First-principles data

At the DFT-HSE06 level, La4PtO8 (lanthanum platinum oxide) in Cmmm (on the lattice of La4NiO8) shows a calculated bandgap of 2.9 eV.
At the DFT (LDA) level, ZnPbTi4N2 in P-6m2 shows an electronic density of states near the Fermi level (within about 0.2 eV) of 0.594 states/eV per atom.
At the PBEsol+SOC level, YAg in Cmcm shows a calculated bandgap of 0.0 eV. As measured, YAg (B2 (CsCl type), Pm-3m) has a band gap of 0 eV (a metal, no gap).
At the DFT-PBEsol level, Sc4CSeS2 in Cccm shows a polycrystalline longitudinal sound velocity of 6.952 km s⁻¹, a v_t (polycrystal) of 4.118 km s⁻¹ and a Debye temperature Θ_D from the average sound velocity of 531.0 K.